Formula	Symmetry	System	Method	Remark	Result
indium phosphide	-	phosphorus vacancy neighboring a magnesium-for-indium substitution, charge +1, spin 1/2, about C3v symmetry, nucleus: Mg with 3 P at 2.46 Å, part of the defect, 4.65 Å from the atom with the most spin	HSE06	this charge is never the stable one	²⁵Mg quadrupolar coupling constant CQ 24.0 MHz; η 0.00; spin-up minus spin-down electron count in the atom's Voronoi cell 0.053 electrons; p contribution to the site's PAW-sphere spin magnetisation 0.002 electrons
amorphous In-Ga-Zn oxide (In:Ga:Zn = 1:2:1)	-	Ga atom (with a share of the trapped electrons; neighbours O at 1.87, 1.88 and 1.91 Å; nearest metal Ga at 2.70 Å; 1.58 Å from the defect) at an O vacancy (charge 0; the missing O was bonded to 1 In and 2 Ga; nearest metals Ga at 1.5 Å, Ga at 1.6 Å, In at 2.3 Å, Zn at 2.9 Å and Zn at 2.9 Å)	LAK ΔSCF on r²SCAN geometries	not checked against measurements; a learned potential made the glass	core-electron binding energy shift ΔCEBE of Ga 2p from the Ga mean in the defect-free film -0.69 eV
monoclinic zirconia	P2₁/c	lanthanum-for-zirconium substitution neighboring a hafnium-for-zirconium substitution, charge 0, spin 1/2, about C1 symmetry, nucleus: La with 7 O at 2.25 to 2.45 Å, part of the defect, 2.38 Å from the atom with the most spin	HSE06	a lower, rearranged state exists; the isotropic part lacks core polarization	¹³⁹La Fermi contact hyperfine coupling 116 MHz; anisotropic ¹³⁹La hyperfine coupling constant b (A∥ = a + 2b) 36.2 MHz
amorphous In-Ga-Zn-O (In:Ga:Zn = 2:1:3)	-	In atom (neighbours O at 2.10, 2.12, 2.20 and 2.28 Å; H at 1.79 Å; nearest metal Ga at 3.15 Å; 1.79 Å from the defect) at an O vacancy holding one H (charge -1; as H on metal; the missing O was bonded to 2 In and 2 Zn; nearest metals Zn at 1.7 Å, In at 1.8 Å, Zn at 2.0 Å, In at 2.4 Å and In at 3.5 Å)	r2SCAN	not checked against measurements; a learned potential made the glass; it may ionize in a larger cell; metals trap two of the electrons, and in HSE06 such forms are almost never as stable as charge +1; without the cell's charged background, about 0.2 eV higher per unit of positive charge; with the core hole its sign may differ	initial-state In 1s core-level binding energy shift relative to the In average in the defect-free film 0.10 eV; initial-state In 1s core-level shift (CLS) from the same atom's binding energy in the pristine structure 0.03 eV
bare β-Si3N4(0001)	-	Cl atom (in Cl2Si; bonded to Si) of the adsorbed product of the step SiCl3* → SiCl2* + Cl* (earlier: Si2Cl6 dissociates at its bond to SiCl3; SiCl3 = trichlorosilyl), coverage 0.67 per nm²	HSE06 ΔSCF on r²SCAN+rVV10 geometries	its lab check passed, but had no case like this; the surface is metastable, as it has a lower form; the product may have lower forms	Cl 2p3/2 binding energy (referenced to the vacuum level of the adsorbate-free surface, calibrated to one measured line) 205.32 eV
amorphous In-Ga-Zn-O (In:Ga:Zn = 2:3:1)	-	O atom (bonded to 2 In and 2 Ga; 3.65 Å from the defect) at an O vacancy holding two H (charge +2; as one H on metal and a hydroxyl; the missing O was bonded to 1 In and 2 Ga; nearest metals Ga at 1.8 Å, In at 2.2 Å, Ga at 2.5 Å, Ga at 3.4 Å and Ga at 3.8 Å)	LAK on r²SCAN geometries	such values missed their lab check; a learned potential made the glass; the sign means little, as η is near 1	NQCC C_Q for ¹⁷O 2.40 MHz
amorphous In-Ga-Zn-O (In:Ga:Zn = 4:1:1)	-	O atom (neighbours Zn at 1.83 Å (which has 3 O), In at 2.19 Å (6 O), In at 2.25 Å (5 O); 2.84 Å from the defect) at an O vacancy (charge +1; the missing O was bonded to 2 In, 1 Ga and 1 Zn; nearest metals Zn at 1.9 Å, Ga at 2.0 Å, In at 2.5 Å, In at 2.7 Å and Ga at 3.2 Å)	HSE06 on r²SCAN geometries	not checked against measurements; a learned potential made the glass; the structure isn't a minimum in HSE06; this form is never the stable one in HSE06	contact hyperfine parameter for O-17 -20.7 MHz; ¹⁷O hyperfine principal value (smallest in magnitude) -9.3 MHz; principal ¹⁷O hyperfine coupling constant of intermediate magnitude -9.8 MHz; ¹⁷O hyperfine principal value (largest in magnitude) -43.1 MHz
lanthanum disilicide	I4₁/amd	lanthanum vacancy neighboring nitrogen at an interstitial site	LAK + defect scattering theory	not checked against measurements	direction-averaged residual resistivity per atomic percent in the dilute limit 29.0 μΩ cm per at.%
Si₀.₅Ge₀.₅(100)(2×1) with two H per dimer (one on each atom)	-	etch step (*Ge)(*Si)(*SiH)Ge(OH) + H2O(g) + H2O(g) → (*Si)(*SiH)Ge(OH)2 + *GeH + H2O(g) (H2O breaking the Ge-Ge back bond, with a second H2O as the proton's relay), initial d(Ge–O) = 1.81 Å, d(Ge–Si) = 2.40 and 2.47 Å, d(Ge–Ge) = 2.45 Å at the reacting Ge, cleaved bond 2.45 Å, cell area 1.22 nm²	r²SCAN+rVV10	not checked against measurements; one random arrangement of the alloy	energy of co-adsorption of both molecules prior to reaction (exothermic negative) -1.03 eV; energy of the separated products relative to the separated reactants 0.51 eV; reaction energy from separated reactants to adsorbed products 0.01 eV; desorption energy E_des of the volatile product 0.51 eV
hafnium silicate	I4₁/amd	cobalt-for-hafnium substitution, charge -1, spin 2, about C2v symmetry, nucleus: O with 1 Si at 1.63 Å, 1 Co at 2.07 Å and 1 Hf at 2.23 Å, 2.07 Å from the atom with the most spin, mean of 2 alike	DD-PBE0 on HSE06 geometries	-	¹⁷O Fermi contact term -21.1 MHz; ¹⁷O anisotropic hfi parameter (A∥ − a)/2 -3.31 MHz; ¹⁷O quadrupole coupling constant -4.00 MHz; spin-up minus spin-down electron count in the atom's Voronoi cell 0.096 electrons
N₂H₄* + Cl* → NH₂NH* + HCl* on Rh(211) (5.6 Cl/nm² precoverage)	-	lateral cell area: 1.07 nm²	harmonic transition-state theory on optB88-vdW//rev-vdW-DF2	the same calculation in rev-vdW-DF2 missed its lab check on clean surfaces' barriers	common logarithm of the rate constant of the forward reaction in s⁻¹ per site, at 200 °C and unit coverages -1.6; common logarithm of the rate constant of the forward reaction in s⁻¹ per site, at 300 °C and unit coverages 1.1; common logarithm of the rate constant of the forward reaction in s⁻¹ per site, at 400 °C and unit coverages 3.0; log10 of the reverse reaction rate per site in s⁻¹ at unit coverages and 300 °C 6.3
beta-Ga2O3	C2/m	In on Ga's site next to a vacancy of Ga, charge -2, spin 1/2, on the Ga site with 4 O at a mean 1.84 Å and the Ga site with 6 O at a mean 2.00 Å, about Cs symmetry, nucleus: Ga with 6 O at 1.93 to 2.06 Å, part of the defect, 3.59 Å from the atom with the most spin	DD-PBE0 on HSE06 geometries	-	⁶⁹Ga quadrupole coupling constant 10.1 MHz; spin-up minus spin-down electron count in the atom's Voronoi cell 0.000 electrons
a-GaZnO (Ga:Zn = 1:2)	-	O atom (neighbours Ga at 1.78 Å (which has 4 O), Zn at 1.91 Å (4 O), Zn at 1.94 Å (5 O); 3.29 Å from the defect) at an O vacancy holding one H (charge -1; as H on metal; the missing O was bonded to 2 Ga and 1 Zn; nearest metals Zn at 1.8 Å, Ga at 1.9 Å, Ga at 2.1 Å, Zn at 2.7 Å and Ga at 3.4 Å)	HSE06 on r²SCAN geometries	such values missed their lab check; a learned potential made the glass; metals trap two of the electrons, and in HSE06 such forms are almost never as stable as charge +1	NQCC C_Q for ¹⁷O 4.31 MHz; quadrupole asymmetry parameter η 0.64
V_O + N near the interface of a-HfO₂ on a-In₂O₃	-	in the amorphous In₂O₃, 1.3 Å away from interface 1	r2SCAN	one site in one model; a nearby site is lower; a lower state of another sort isn't counted; a lower structure may be missing; the passivant doesn't stay bonded at the defect; includes a wider rearrangement of the stack; an unsure charge correction; not checked against measurements	defect passivation energy, N₂ molecule reference, mid-gap Fermi level of amorphous In₂O₃ (negative = energy released) 0.18 eV; ΔE_pass for NH₃ → passivated defect + 3/2 H₂, EF at midgap of a-In₂O₃ (negative = exothermic) 1.17 eV
orthorhombic (Pca2_1) Hf₀.₅Zr₀.₅O₂(001) ferroelectric capacitor with Mo(110) electrodes at zero bias	-	8 cation planes thick, ordered alloy, bcc Mo strained to the oxide's in-plane lattice, abrupt single-domain model, P relative to fluorite (cubic), polarization up, one extra H atom between cation planes 4 and 5 from the bottom, 79 Å² per H, neutral, plane index counted from the interface the polarization points away from	r²SCAN+rVV10	not checked against measurements	DOS(EF) of cation plane 7 0.0099 per eV per cation; DOS(EF) of cation plane 8 0.17 per eV per cation
gas-phase dissociative ionization e⁻ + NiH(dmamp) → Ni(dmamp) + H⁺ + 2 e⁻	-	dmamp: 1-dimethylamino-2-methyl-2-propoxo	PBE0-D3(BJ)//ωB97X-D3(BJ)	not checked against measurements	thermochemical threshold at 0 K 16.44 eV
clean Mo(110) surface	-	band of the bend of CH bonded to two C and two Mo (mixed with the C-C stretch of CH bonded to two C and Mo; skeletal bend at CH bonded to two C and two Mo; the 2nd highest in wavenumber of 3 such; one mode per cell) at the reacting site after the step aniline → NHPh* + H* (aniline dissociates at a bond to H), A_cell = 1.1 nm²	PBEsol	not checked against measurements; the product may have lower forms	surface-normal component of the infrared intensity per cell 0.3 km/mol
gas-phase ion-pair formation e⁻ + MoCp(OH)2 → Mo(OH)2⁺ + Cp⁻ + e⁻	-	-	CCSD(T)//ωB97X-D3(BJ)	not checked against measurements; a ground state's spin is unsure	thermochemical threshold at 0 K 8.88 eV
substitutional P on the Ni site at the Σ7(321)[1̄11] symmetric tilt grain boundary in CsCl-type NiAl	-	boundary loaded with 1.09 solute atoms per nm²	r2SCAN	-	closest P-Ni approach 2.28 Å; closest P-Al approach 2.41 Å; Δδn (normal expansion, relative to clean GB) 0.12 Å
product complex formed when Ta(N(CH₃)₂)5 is protonolyzed by CH₃OH in the gas phase to Ta(N(CH₃)₂)4(CH₃O) and HN(CH₃)₂	-	S = 0	ωB97X-D3(BJ)	-	hydrogen–nitrogen distance for the bond that the reaction forms 1.02 Å; Mayer bond order of the new H–N bond made by the reaction 0.93
parallel bilayer of H-WTe2 on SnS2 in AbC AbA stacking	-	bottom-up stacking notation, uppercase anions, strained into a commensurate 1×1 cell	optB86b-vdW	not checked against measurements; rough, as the gap is nearly or fully closed	energy of the valence band top measured from the vacuum level above -4.928 eV; conduction band edge with respect to the vacuum level above the slab -4.903 eV
monoclinic arsenic triselenide	-	chromium-for-arsenic substitution, site 4e (3 × Se, mean bond length 2.42 Å)	r²SCAN+rVV10	-	number of unpaired electrons (q = 0) 3; number of unpaired electrons (q = -1) 4; local magnetic moment on the Cr atom in charge state 0, within its PAW sphere 2.88 μB; local magnetic moment on the Cr atom in charge state -1, within its PAW sphere 3.32 μB
titanium disilicide	Cmcm	Hf dissolved, rich limits from the elemental reference phases or the onset of spontaneous vacancy formation, neglecting secondary compound phases	optB86b-vdW on r²SCAN geometries	the same calculation in r2SCAN missed its lab check	equilibrium Ea for Ti-vacancy-assisted diffusion from the ground-state site, Ti-rich 8.17 eV; activation energy for Ti-vacancy-mediated diffusion at equilibrium under Si-rich conditions, referenced to the most stable site 6.40 eV
a-GaZnO (Ga:Zn = 1:1)	-	nearest metal to an H on metal at an O vacancy holding two H (charge 0)	HSE06 on r²SCAN geometries	such values missed their lab check; a learned potential made the glass; some sites include a lasting rearrangement of the glass	greatest absolute value of e²qQ/h (C_Q) for ⁷¹Ga among 9 such sites occupied by gallium 33.1 MHz; 1σ width of the distribution of ⁷¹Ga quadrupolar coupling magnitudes C_Q over 9 sites where that atom is gallium 7.4 MHz; mean magnitude of the ⁷¹Ga quadrupole coupling constant C_Q over the 6 sites bonded to 3 O and 1 H 21.0 MHz; mean magnitude of the ⁷¹Ga quadrupole coupling constant C_Q over the 3 sites bonded to 4 O and 1 H 19.6 MHz
a free-standing (001) film of 6 cation layers cut from monoclinic (P21/c) HfO2	-	2×1 cell, bare, doped with 2 Nd for Hf and 1 O vacancy per 53 Å² cell, dopants in the outermost cation layer	r²SCAN+rVV10	not checked against measurements; includes a lasting rearrangement of the host	E_sol, Nd from hexagonal Nd₂O₃, monoclinic HfO₂ given off -0.664 eV per Nd; vacuum-level step change ΔΔE_vac (doped minus undoped, dopant side minus opposite side) -1.56 eV
zirconium disilicide	Cmcm	chlorine hopping between interstitial positions, parallel to [100], the direction of highest diffusivity, at equilibrium Cl replaces one Si and pushes it off its site	r²SCAN + harmonic transition-state theory	not checked against measurements; one saddle of the network is mostly a move of host atoms, with an assumed prefactor; most of the impurity would be trapped at vacancies, so a measured diffusivity would be lower; reaching this path from the most stable site may cost more	base-10 logarithm of the diffusivity D (m²/s) at 100 °C -22.4; base-10 logarithm of the diffusivity D (m²/s) at 400 °C -15.6; base-10 logarithm of the diffusivity D (m²/s) at 800 °C -12.4; Arrhenius activation energy Ea of diffusion at 400 °C 1.14 eV; log10 of the diffusion pre-exponential factor D0 (m²/s) at 400 °C -7.1
a-InGaO (In:Ga = 3:1)	-	O atom (bonded to 2 In and 1 Ga; 3.49 Å from the defect) at an O vacancy (charge +2; the missing O was bonded to 3 In; nearest metals In at 2.2 Å, In at 2.3 Å, In at 2.4 Å, Ga at 3.6 Å and Ga at 3.8 Å)	LAK on r²SCAN geometries	such values missed their lab check; a learned potential made the glass; includes a lasting rearrangement of the glass	NQCC C_Q for ¹⁷O 3.78 MHz
Si(100)-(2×1), with one F on each dimer atom	-	C atom (in C2H5; bonded to 2 H and C, and to Si of the surface) of reacted AlEt3 (split into C4H10AlF (with F from the slab, on F) and C2H5 (on Si)), coverage 0.85 per nm²	HSE06 ΔSCF on r²SCAN+rVV10 geometries	not checked against measurements; other products may be lower	C 1s CLS (ref. C bonded to 2 H, C and Al in AlEt3 gas) 0.59 eV
Si_Hf near the interface of amorphous SiO₂ capped with orthorhombic Hf₀.₅Zr₀.₅O₂(100)	-	o-Hf₀.₅Zr₀.₅O₂, d = 6.3 Å from interface 1, 7 O neighbours	HSE06	one site in one model; this method missed its lab check	isotropic 29Si hyperfine parameter at the most spin-polarized atom in charge state -1 -1654.8 MHz
amorphous In-Ga-Zn-O (In:Ga:Zn = 1:3:2)	-	Zn atom (bonded to 5 O; 3.85 Å from the defect) at an O vacancy holding one H (charge -1; as H on metal; the missing O was bonded to 2 Ga and 2 Zn; nearest metals Ga at 1.8 Å, Zn at 2.2 Å, Ga at 2.4 Å, Zn at 3.3 Å and Ga at 3.6 Å)	HSE06 on r²SCAN geometries	such values missed their lab check; a learned potential made the glass; metals trap two of the electrons, and in HSE06 such forms are almost never as stable as charge +1	nuclear quadrupole coupling constant C_Q of ⁶⁷Zn -15.3 MHz
CaF2	Fm-3m	interstitial Mg, in the lowest form on its migration path	PBEsol	a rival form or path lies close; not checked against measurements	charge-state +2 relaxation volume, Fermi level pinned to the valence band edge 16.5 Å³; trace of the relaxation volume tensor for q = +2, EF at the CBM 38.2 Å³
a-InGaO (In:Ga = 1:5)	-	O atom (bonded to 3 Ga; 2.50 Å from the defect) at an O vacancy (charge 0; the missing O was bonded to 4 Ga; nearest metals Ga at 1.9 Å, Ga at 1.9 Å, Ga at 2.4 Å, Ga at 2.8 Å and Ga at 3.1 Å)	LAK on r²SCAN geometries	such values missed their lab check; a learned potential made the glass; includes a lasting rearrangement of the glass	NQCC C_Q for ¹⁷O 4.86 MHz